{"formula": "TiWP", "sg": "P-62m", "xc": "DFT (PBE)", "mean atomic volume [Å3/atom]": 14}
{"formula": "V5MoGe2B", "sg": "Amm2", "xc": "DFT (r2SCAN)", "modulus of rigidity [GPa]": 102, "Young's modulus E [GPa]": 261}
{"formula": "Cs2HgZnF6", "sg": "Fm-3m, cubic", "xc": "G0W0 with the Bethe-Salpeter equation (from r²SCAN)", "calculated Eg^opt (G0W0+BSE) [eV]": 4.19, "lowest G₀W₀-BSE excitation energy at Q = 0 [eV]": 4.19, "calculated exciton binding energy Eb accounted for in the optical band gap [eV]": 0.77}
{"formula": "MoOs6Si3", "sg": "P4mm", "xc": "DFT (r2SCAN)", "enthalpy of formation [eV atom⁻¹]": -0.2}